## CsK$_{3}$P$_{2}$O$_{6}$F$_{2}$ (space group Pmn2$_{1}$)
DFT-r2SCAN results
remark: doubtful: the cell and its end members may not have kept one structure
K$_{2}$PO$_{3}$F–Cs$_{2}$PO$_{3}$F mixing energy (Pnma endmembers as reference): 26.08 meV per atom